Simulation summary

compound	space group	method	remark	formation energy from the elements [eV atom⁻¹]
trigonal Cu$_{2}$RhPt	P3m1, No. 156	DFT (PBE)	-	0.03
hexagonal Ga$_{3}$AlB$_{2}$P$_{6}$	P$\bar{6}$m2, No. 187	PBE+D3(BJ)	-	0.32
Cd4SSe2Te	Pmm2	rev-vdW-DF2	-	-0.44
tetragonal KAu$_{2}$BN$_{2}$	I4/mmm, No. 139	r2SCAN meta-GGA	-	0.32
monoclinic Mo$_{2}$TiN$_{3}$	P2/m, No. 10	DFT (PBEsol)	-	-1.08
rhombohedral Sc$_{2}$AlGa$_{2}$N$_{5}$	R3m, No. 160	PET-OMat-S (machine-learned potential)	-	-1.00
trigonal ordered ZnSe$_{0.5}$Te$_{0.5}$	P3m1, No. 156	r2SCAN meta-GGA	-	-0.67
Zr3TaSe8	P2/m	r2SCAN+D3(BJ)	-	-1.39
orthorhombic SnHfSe$_{4}$	Cmmm, No. 65	DFT (PBE)	doubtful: it includes the strain energy of another functional's geometry	-0.65
trigonal Ga$_{4}$Te$_{2}$SeS	P3m1, No. 156	MACE-MPA-0+D3(BJ) (machine-learned potential)	-	-0.46
rhombohedral GaAlPSb	R3m, No. 160	PET-OMat-S (machine-learned potential)	-	-0.25
orthorhombic ordered Sc$_{0.5}$Al$_{0.5}$N	Pna2$_{1}$, No. 33	DFT (PBE)	-	-1.50
orthorhombic Cd$_{3}$ZnHgSeTe$_{4}$	C222, No. 21	r2SCAN meta-GGA	-	-0.52
rhombohedral BiTe$_{3}$	R3m, No. 160	DFT (PBEsol)	-	0.03
cubic Pb$_{2}$SrIrO$_{6}$	Fm$\bar{3}$m, No. 225	r2SCAN meta-GGA	doubtful: it includes the strain energy of another functional's geometry	-1.33
hexagonal CaHgOS	P6$_{3}$mc, No. 186	r2SCAN meta-GGA	-	-1.58